DFT results

At the r2SCAN level, Ti2Ta5Ge2C6 (P-3m1) shows a ρ_calc of 11.15 g/cm^3, a formation energy with respect to competing phases of 48 meV/atom, an E_coh of 7.49 eV atom⁻¹ and a density of states at the Fermi level of 0.27 per eV per atom.
At the r2SCAN level, ZnNb2N (Cmcm) shows a ρ_calc of 8.10 g/cm^3, a formation energy with respect to competing phases of 128 meV/atom, an E_coh of 5.48 eV atom⁻¹ and a density of states at the Fermi level of 0.33 per eV per atom.
According to r2SCAN+U+rVV10, VTaO5 (Pnma) has a ρ_calc of 4.53 g/cm^3 and a formation energy with respect to competing phases of -10 meV/atom.
At the r2SCAN level, Pd4HgZn2Bi (I4/mmm) shows a ρ_calc of 12.03 g/cm^3, a formation energy with respect to competing phases of 98 meV/atom, an E_coh of 3.10 eV atom⁻¹ and a density of states at the Fermi level of 0.43 per eV per atom.
At the r2SCAN+rVV10 level, Ga3PbTe4 (C2/m) shows a ρ_calc of 5.96 g/cm^3, a formation energy with respect to competing phases of 37 meV/atom and an E_coh of 3.17 eV atom⁻¹.
At the r2SCAN level, AlVB4 (Immm) shows a ρ_calc of 4.10 g/cm^3, a formation energy with respect to competing phases of 23 meV/atom and a density of states at the Fermi level of 0.21 per eV per atom.
At the r2SCAN level, Zr6In2C3S6 (P-31m) shows a ρ_calc of 5.12 g/cm^3, an E_coh of 5.97 eV atom⁻¹ and a density of states at the Fermi level of 0.184 per eV per atom.
At the r2SCAN level, Nb3Ba2TlO10 (Amm2) shows a ρ_calc of 6.17 g/cm^3 and an E_coh of 6.27 eV atom⁻¹.